Cu3Al (No. 194); GGA-PBEsol; density of states within about 0.2 eV of the Fermi level: 0.316 states/eV per atom
Co4Pd3 (I4/mmm); v2-sregTM; density of states within about 0.2 eV of the Fermi level: 0.854 states/eV per atom; spin polarisation near the Fermi level: -62.75 %; largest spin moment on one atom: 1.878 μB